DFT-r2SCAN run on Pd2AuGa (space group P4/mmm) finished: calculated band gap with spin-orbit coupling = 0.00 eV
DFT-HSE06 run on GaGeSb (space group R3̄m) finished: calculated band gap with spin-orbit coupling = 0.00 eV
DFT-HSE06 run on NiIrP (space group F4̄3m) finished: calculated band gap with spin-orbit coupling = 0.00 eV
DFT-r2SCAN run on Cs₂PbGa₃F₁₂ (space group R3̄m) finished: calculated band gap with spin-orbit coupling = 0.00 eV
r²SCAN+rVV10 run on In₄SnBi₄ (space group I4/m) finished: calculated band gap with spin-orbit coupling = 0.00 eV
DFT-r2SCAN run on Hf₂ZnP (space group P2₁/m) finished: calculated band gap with spin-orbit coupling = 0.00 eV
DFT-r2SCAN run on LaSc4Au5 (space group P4/mmm) finished: calculated band gap with spin-orbit coupling = 0.00 eV
DFT-r2SCAN run on BaAuSi (space group P6̄m2) finished: calculated band gap with spin-orbit coupling = 0.00 eV
DFT-r2SCAN run on Li₂PuAu₂Sb₂ (space group R3̄m) finished: calculated band gap with spin-orbit coupling = 0.00 eV
DFT-HSE06 run on Bi₃SnSe₆ (space group P2₁/m) finished: calculated band gap with spin-orbit coupling = 0.00 eV
DFT-HSE06 run on AuGe₂Te₂ (space group C2/c) finished: calculated band gap with spin-orbit coupling = 0.00 eV
DFT-HSE06 run on ThPdP2 (space group I-4m2) finished: calculated band gap with spin-orbit coupling = 0.00 eV